Calculated properties

cation-codoped polar orthorhombic Hf<sub>0.5</sub>Zr<sub>0.5</sub>O<sub>2</sub> containing Al (6.25% of cation sites) and Ta (6.25% of cation sites), σ = 0, Hf<sub>14</sub>Zr<sub>14</sub>Al<sub>2</sub>Ta<sub>2</sub>O<sub>64</sub> SQS (one configuration), lowest path found for P reversal of 32 f.u., no constraint on the path by r2SCAN (remark: not checked against measurements) => polarisation switching barrier 22.8 meV per formula unit
Mg-doped polar orthorhombic HfO<sub>2</sub> (Pca2₁) with Mg on 3.12% of cation sites and charge-compensating vacancies on 1.56% of O sites, (001) film, -3% biaxial strain, one Hf<sub>31</sub>MgO<sub>63</sub> SQS, lowest-barrier unconstrained switching path found, 32 f.u. by r2SCAN (remark: not checked against measurements; the path passes a structure below both polar states) => polarisation switching barrier 27.0 meV per formula unit
Lu-doped polar orthorhombic ZrO<sub>2</sub> (Pca2₁) with Lu on 6.25% of cation sites and charge-compensating vacancies on 1.56% of O sites, fully relaxed, one Zr<sub>30</sub>Lu<sub>2</sub>O<sub>63</sub> SQS, uniform shift-across (SA) switching path through Pbcm, O passing through the cation planes by LDA (remark: not checked against measurements) => polarisation switching barrier 137.3 meV per formula unit, energy of the switched state relative to the initial state, with the dopant sites unchanged 1.8 meV per formula unit, switched charge density along c divided by two (P<sub>s</sub>) 66.4 μC/cm²
polar orthorhombic (Pca21) ZrO2 with Y on 6.25% of the cation sites and compensating vacancies on 1.56% of the O sites, (001) film at -3% biaxial strain, one quasi-random Zr30Y2O63 cell, uniform polarization reversal with the polar and spacer layers swapping roles by LDA (remark: not checked against measurements) => polarisation switching barrier 30.5 meV per formula unit, energy of the switched state relative to the initial state, with the dopant sites unchanged 24.6 meV per formula unit, switched charge density along c divided by two (P<sub>s</sub>) 55.8 μC/cm²
wurtzite-type GaN with boron substituted on 20.8% of the cation sites, σ = 0, Ga<sub>38</sub>B<sub>10</sub>N<sub>48</sub> SQS (one configuration), lowest path found for P reversal of 48 f.u., no constraint on the path by r²SCAN+rVV10 (remark: not checked against measurements) => polarisation switching barrier 116.2 meV per formula unit
charge-compensated Y/Ce co-doped polar orthorhombic HfO<sub>2</sub> (Pca2_1) with Y on 6.25% and Ce on 3.12% of cation sites and vacancies on 1.56% of O sites, 0 GPa, one Hf<sub>29</sub>Y<sub>2</sub>CeO<sub>63</sub> quasirandom supercell, spatially uniform +P to −P switching, tetragonal pathway by HSE06 on r²SCAN+rVV10 geometries (remark: not checked against measurements) => polarisation switching barrier 59.6 meV per formula unit
cation-codoped polar orthorhombic Hf<sub>0.5</sub>Zr<sub>0.5</sub>O<sub>2</sub> containing La (6.25% of cation sites) and Ta (6.25% of cation sites), 0 GPa, one Hf<sub>14</sub>Zr<sub>14</sub>La<sub>2</sub>Ta<sub>2</sub>O<sub>64</sub> quasirandom supercell, spatially uniform +P to −P switching, tetragonal pathway by r2SCAN (remark: not checked against measurements) => polarisation switching barrier 38.2 meV per formula unit, energy of the switched state relative to the initial state, with the dopant sites unchanged -6.8 meV per formula unit, switched charge density along c divided by two (P<sub>s</sub>) 49.3 μC/cm²
wurtzite AlN co-doped with Ca (16.7% of cation sites) and Hf (16.7% of cation sites), unstressed, one Al<sub>32</sub>Ca<sub>8</sub>Hf<sub>8</sub>N<sub>48</sub> SQS, uniform polarity inversion across the flat-layer hexagonal state by HSE06 on r²SCAN+rVV10 geometries (remark: not checked against measurements) => polarisation switching barrier 161.2 meV per formula unit
o-HfO<sub>2</sub>:Zr (Pca2₁, 25% of cations) with the dopants filling successive neighbouring cation planes stacked along [010], stress: 0, cell: Hf<sub>24</sub>Zr<sub>8</sub>O<sub>64</sub>, polarization switching: homogeneous, path: via tetragonal by HSE06 on r²SCAN+rVV10 geometries (remark: not checked against measurements) => polarisation switching barrier 70.1 meV per formula unit
polar orthorhombic (Pca21) ZrO2 with La on 12.5% of the cation sites and Ta on 12.5% of the cation sites, stress-free, one quasi-random Zr24La4Ta4O64 cell, uniform polarization reversal through the tetragonal structure by r²SCAN+rVV10 (remark: not checked against measurements; the polar phase is strongly distorted) => polarisation switching barrier 20.1 meV per formula unit, energy of the switched state relative to the initial state, with the dopant sites unchanged -0.9 meV per formula unit, switched charge density along c divided by two (P<sub>s</sub>) 38.3 μC/cm²
Pca2₁ ZrO<sub>2</sub> with 25% Sn on the cation sites, fully relaxed, one Zr<sub>24</sub>Sn<sub>8</sub>O<sub>64</sub> SQS, uniform shift-across (SA) switching path through Pbcm, O passing through the cation planes by LDA (remark: not checked against measurements) => polarisation switching barrier 132.4 meV per formula unit, energy of the switched state relative to the initial state, with the dopant sites unchanged 1.4 meV per formula unit, switched charge density along c divided by two (P<sub>s</sub>) 73.4 μC/cm²
charge-compensated La/Y co-doped polar orthorhombic ZrO<sub>2</sub> (Pca2_1) with La on 3.12% and Y on 3.12% of cation sites and vacancies on 1.56% of O sites, fully relaxed, one Zr<sub>30</sub>LaYO<sub>63</sub> SQS, uniform shift-across (SA) switching path through Pbcm, O passing through the cation planes by LDA (remark: not checked against measurements) => polarisation switching barrier 125.5 meV per formula unit, energy of the switched state relative to the initial state, with the dopant sites unchanged -2.6 meV per formula unit, switched charge density along c divided by two (P<sub>s</sub>) 65.4 μC/cm²
polar orthorhombic ZrO<sub>2</sub> (space group Pca2_1) with 3.12% of the cations replaced by Ga and 1.56% of the anions replaced by F, fully relaxed, one Zr<sub>31</sub>GaO<sub>63</sub>F SQS, uniform shift-across (SA) switching path through Pbcm, O passing through the cation planes by LDA (remark: not checked against measurements) => polarisation switching barrier 123.4 meV per formula unit, energy of the switched state relative to the initial state, with the dopant sites unchanged 0.1 meV per formula unit, switched charge density along c divided by two (P<sub>s</sub>) 67.6 μC/cm²
wurtzite-type Ga<sub>0.75</sub>Sc<sub>0.25</sub>N with indium substituted on 12.5% of the cation sites, σ = 0, Ga<sub>30</sub>Sc<sub>12</sub>In<sub>6</sub>N<sub>48</sub> SQS (one configuration), lowest path found for P reversal of 48 f.u., no constraint on the path by r2SCAN (remark: not checked against measurements) => polarisation switching barrier 87.2 meV per formula unit
polar orthorhombic ZrO<sub>2</sub> (space group Pca2_1) with 3.12% of the cations replaced by La and 1.56% of the anions replaced by F, stress-free, one SQS (Zr<sub>31</sub>LaO<sub>63</sub>F), homogeneous switching, polar layers become spacers and spacers become polar by PBEsol (remark: not checked against measurements) => polarisation switching barrier 44.7 meV per formula unit, energy of the switched state relative to the initial state, with the dopant sites unchanged 15.2 meV per formula unit, switched charge density along c divided by two (P<sub>s</sub>) 52.0 μC/cm²
polar orthorhombic HfO<sub>2</sub> (space group Pca2_1) with 3.12% of the cations replaced by Al and 1.56% of the anions replaced by F, 0 GPa, one Hf<sub>31</sub>AlO<sub>63</sub>F quasirandom supercell, spatially uniform +P to −P switching, tetragonal pathway by PBEsol (remark: not checked against measurements; the tetragonal structure is distorted) => polarisation switching barrier 71.9 meV per formula unit, energy of the switched state relative to the initial state, with the dopant sites unchanged 8.2 meV per formula unit, switched charge density along c divided by two (P<sub>s</sub>) 51.3 μC/cm²
charge-compensated Y/Sc co-doped polar orthorhombic HfO<sub>2</sub> (Pca2_1) with Y on 6.25% and Sc on 6.25% of cation sites and vacancies on 3.12% of O sites, fully relaxed, one Hf<sub>28</sub>Y<sub>2</sub>Sc<sub>2</sub>O<sub>62</sub> SQS, uniform shift-across (SA) switching path through Pbcm, O passing through the cation planes by LDA (remark: not checked against measurements) => polarisation switching barrier 163.5 meV per formula unit, energy of the switched state relative to the initial state, with the dopant sites unchanged -2.4 meV per formula unit, switched charge density along c divided by two (P<sub>s</sub>) 69.8 μC/cm²
charge-compensated Gd/Sc co-doped polar orthorhombic Hf<sub>0.5</sub>Zr<sub>0.5</sub>O<sub>2</sub> (Pca2_1) with Gd on 3.12% and Sc on 3.12% of cation sites and vacancies on 1.56% of O sites, 0 GPa, one Hf<sub>15</sub>Zr<sub>15</sub>GdScO<sub>63</sub> quasirandom supercell, spatially uniform +P to −P switching, tetragonal pathway by r2SCAN (remark: not checked against measurements) => polarisation switching barrier 41.6 meV per formula unit, energy of the switched state relative to the initial state, with the dopant sites unchanged 12.4 meV per formula unit, switched charge density along c divided by two (P<sub>s</sub>) 46.8 μC/cm²
charge-compensated Y/Ce co-doped polar orthorhombic Hf<sub>0.5</sub>Zr<sub>0.5</sub>O<sub>2</sub> (Pca2_1) with Y on 12.5% and Ce on 6.25% of cation sites and vacancies on 3.12% of O sites, σ = 0, Hf<sub>13</sub>Zr<sub>13</sub>Y<sub>4</sub>Ce<sub>2</sub>O<sub>62</sub> SQS (one configuration), lowest path found for P reversal of 32 f.u., no constraint on the path by HSE06 on r²SCAN+rVV10 geometries (remark: not checked against measurements; the polar phase is strongly distorted; a more distorted form of the stress-free polar phase is lower) => polarisation switching barrier 84.7 meV per formula unit
wurtzite-type ZnO with calcium substituted on 4.17% of the cation sites, unstressed, one Zn<sub>46</sub>Ca<sub>2</sub>O<sub>48</sub> SQS, uniform polarity inversion across the flat-layer hexagonal state by r2SCAN (remark: not checked against measurements) => polarisation switching barrier 111.5 meV per formula unit, energy of the switched state relative to the initial state, with the dopant sites unchanged 0.0 meV per formula unit, switched charge density along c divided by two (P<sub>s</sub>) 83.0 μC/cm²
Pca2₁ HfO<sub>2</sub> with 6.25% Ti on the cation sites, (111)-oriented film at -3% epitaxial strain, biaxial, one Hf<sub>30</sub>Ti<sub>2</sub>O<sub>64</sub> special quasirandom structure, uniform switching through the t-phase by LDA (remark: not checked against measurements) => polarisation switching barrier 47.8 meV per formula unit, energy of the switched state relative to the initial state, with the dopant sites unchanged -3.0 meV per formula unit, switched charge density along c divided by two (P<sub>s</sub>) 63.4 μC/cm²
wurtzite-type AlN with scandium substituted on 8.33% of the cation sites, (0001) thin film, in-plane biaxial strain +2%, one Al<sub>44</sub>Sc<sub>4</sub>N<sub>48</sub> quasirandom supercell, homogeneous ferroelectric switching along the path through the planar h-BN-like configuration by LDA (remark: not checked against measurements) => polarisation switching barrier 197.6 meV per formula unit, energy of the switched state relative to the initial state, with the dopant sites unchanged 0.0 meV per formula unit
wurtzite AlN:Be (6.25% of cation sites) with compensating N vacancies (2.08% of N sites), unstressed, one Al<sub>45</sub>Be<sub>3</sub>N<sub>47</sub> SQS, uniform polarity inversion across the flat-layer hexagonal state by r2SCAN (remark: not checked against measurements) => polarisation switching barrier 195.0 meV per formula unit, energy of the switched state relative to the initial state, with the dopant sites unchanged -0.7 meV per formula unit, switched charge density along c divided by two (P<sub>s</sub>) 130.0 μC/cm²
wurtzite-type AlN with indium substituted on 33.3% of the cation sites, (0001) thin film, in-plane biaxial strain -1%, one Al<sub>32</sub>In<sub>16</sub>N<sub>48</sub> quasirandom supercell, homogeneous ferroelectric switching along the path through the planar h-BN-like configuration by r²SCAN+rVV10 (remark: not checked against measurements) => polarisation switching barrier 590.6 meV per formula unit, energy of the switched state relative to the initial state, with the dopant sites unchanged -0.2 meV per formula unit, switched charge density along c divided by two (P<sub>s</sub>) 130.3 μC/cm²
wurtzite-type Al<sub>0.83</sub>Sc<sub>0.17</sub>N with gallium substituted on 50% of the cation sites, unstressed, one Ga<sub>24</sub>Al<sub>16</sub>Sc<sub>8</sub>N<sub>48</sub> SQS, uniform polarity inversion across the flat-layer hexagonal state by r²SCAN+rVV10 (remark: not checked against measurements) => polarisation switching barrier 285.2 meV per formula unit, energy of the switched state relative to the initial state, with the dopant sites unchanged 1.4 meV per formula unit
Pca2₁ Hf<sub>0.5</sub>Zr<sub>0.5</sub>O<sub>2</sub> with 6.25% Ce on the cation sites, (001) film with ε<sub>xx</sub> = ε<sub>yy</sub> = -1% in the film plane, one Hf<sub>15</sub>Zr<sub>15</sub>Ce<sub>2</sub>O<sub>64</sub> SQS supercell, homogeneous reversal via space group Pbcm, O atoms traversing the cation planes by LDA (remark: not checked against measurements) => polarisation switching barrier 140.4 meV per formula unit, energy of the switched state relative to the initial state, with the dopant sites unchanged -0.1 meV per formula unit, switched charge density along c divided by two (P<sub>s</sub>) 68.8 μC/cm²
Mg-doped polar orthorhombic Hf<sub>0.5</sub>Zr<sub>0.5</sub>O<sub>2</sub> (Pca2₁) with Mg on 3.12% of cation sites and charge-compensating vacancies on 1.56% of O sites, (111)-oriented film at 0% epitaxial strain, biaxial, one Zr<sub>16</sub>Hf<sub>15</sub>MgO<sub>63</sub> special quasirandom structure, uniform switching through the t-phase by LDA (remark: not checked against measurements) => polarisation switching barrier 42.9 meV per formula unit, energy of the switched state relative to the initial state, with the dopant sites unchanged 9.8 meV per formula unit, switched charge density along c divided by two (P<sub>s</sub>) 51.9 μC/cm²
Sb-doped polar orthorhombic Hf<sub>0.5</sub>Zr<sub>0.5</sub>O<sub>2</sub> (Pca2₁) with Sb on 18.8% of cation sites and charge-compensating vacancies on 4.69% of O sites, fully relaxed, one Hf<sub>13</sub>Zr<sub>13</sub>Sb<sub>6</sub>O<sub>61</sub> SQS, uniform shift-across (SA) switching path through Pbcm, O passing through the cation planes by PBEsol (remark: not checked against measurements) => polarisation switching barrier 163.3 meV per formula unit, energy of the switched state relative to the initial state, with the dopant sites unchanged 54.2 meV per formula unit, switched charge density along c divided by two (P<sub>s</sub>) 72.6 μC/cm²
ferroelectric orthorhombic (Pca2_1) HfO<sub>2</sub> with 3.12% uncompensated oxygen vacancies (per O site), (001) film at 0% biaxial strain, Hf32O62 cell, lowest unconstrained path found for polarization reversal in 32 formula units by PBEsol (remark: not checked against measurements; a path that begins at a vacancy wasn't tried) => polarisation switching barrier 36.5 meV per formula unit
polar orthorhombic (Pca21) HfO2, (101) film at +2% biaxial strain, lowest unconstrained path found for polarization reversal in 32 formula units by PBEsol (remark: not checked against measurements) => polarisation switching barrier 50.1 meV per formula unit
Pca2₁ Hf<sub>0.5</sub>Zr<sub>0.5</sub>O<sub>2</sub> with 3.12% Si on the cation sites, σ = 0, Zr<sub>16</sub>Hf<sub>15</sub>SiO<sub>64</sub> SQS (one configuration), lowest path found for P reversal of 32 f.u., no constraint on the path by r²SCAN+rVV10 (remark: not checked against measurements) => polarisation switching barrier 16.9 meV per formula unit
Gd-doped polar orthorhombic Hf<sub>0.5</sub>Zr<sub>0.5</sub>O<sub>2</sub> (Pca2₁) with Gd on 6.25% of cation sites and charge-compensating vacancies on 1.56% of O sites, (001)-oriented film at 0% epitaxial strain, biaxial, one Hf<sub>15</sub>Zr<sub>15</sub>Gd<sub>2</sub>O<sub>63</sub> special quasirandom structure, uniform switching through the t-phase by r2SCAN (remark: not checked against measurements) => polarisation switching barrier 52.7 meV per formula unit, energy of the switched state relative to the initial state, with the dopant sites unchanged 21.2 meV per formula unit, switched charge density along c divided by two (P<sub>s</sub>) 46.7 μC/cm²